{"compound": "SO2ClF", "space_group": "Pca21, No. 29", "method": "r²SCAN+rVV10 shifted to the HSE06 gap", "refractive index at 589 nm (along a)": 1.60, "refractive index at 589 nm (along b)": 1.55, "refractive index at 589 nm (along c)": 1.64}
{"compound": "Cs2Pb2Br5F", "space_group": "Amm2, No. 38", "method": "r²SCAN+rVV10 shifted to the HSE06 gap", "refractive index at 589 nm (along a)": 2.28, "refractive index at 589 nm (along b)": 1.96, "refractive index at 589 nm (along c)": 2.22}
{"compound": "Rb2TaCl6", "space_group": "I4/mmm, No. 139", "method": "r²SCAN+rVV10 shifted to the HSE06 gap", "refractive index at 589 nm (across c)": 1.85, "refractive index at 589 nm (along c)": 1.86}
{"compound": "CsTaS3", "space_group": "P63mc, No. 186", "method": "r²SCAN+rVV10 shifted to the HSE06 gap", "refractive index at 589 nm (across c)": 2.45, "refractive index at 589 nm (along c)": 3.22}
{"compound": "CuAsF6", "space_group": "P-31c, No. 163", "method": "r²SCAN shifted to the HSE06 gap", "refractive index at 589 nm (across c)": 1.98, "refractive index at 589 nm (along c)": 2.31}
{"compound": "Ag2HfF8", "space_group": "P-3m1", "method": "r²SCAN shifted to the HSE06 gap", "refractive index at 589 nm (across c)": 1.67, "refractive index at 589 nm (along c)": 3.78}
{"compound": "zero-dimensional perovskite Cs4PbBr6", "method": "r²SCAN shifted to the HSE06 gap+SOC", "refractive index at 589 nm (across c)": 1.86, "refractive index at 589 nm (along c)": 1.87}
{"compound": "Li2ZnSnS4", "space_group": "Pc", "method": "r²SCAN shifted to the HSE06 gap", "refractive index at 589 nm (perpendicular to the ab plane)": 2.25, "refractive index at 589 nm (along b)": 2.28, "refractive index at 589 nm (along a)": 2.28}